{"compound": "TaS", "space_group": "P-6m2", "system": "(11-20) surface, 9.8 Å film", "method": "PBE", "workfunction [eV]": 4.00}
{"compound": "AlB₂P₂As", "space_group": "#156", "system": "(11-20) face, 3.5 Å slab", "method": "PBE", "ionization potential [eV]": 5.63}
{"compound": "HfTa2Nb2C5", "space_group": "Cm", "system": "neutral Nb vacancy (site 2 of 2), 30-atom cell", "method": "r²SCAN+SOC", "near-Fermi-level density of states (DOS, window half-width ≈ 0.4 eV) [states/eV per atom]": 0.252}
{"compound": "ScNbC₂", "space_group": "#166", "system": "(11-20) face, 4.8 Å slab", "method": "PBEsol", "nearest-neighbor distance averaged over all atoms [Å]": 2.160, "slab thickness between the outermost nuclei [Å]": 3.131, "minimum atomic pair distance r_min [Å]": 2.117}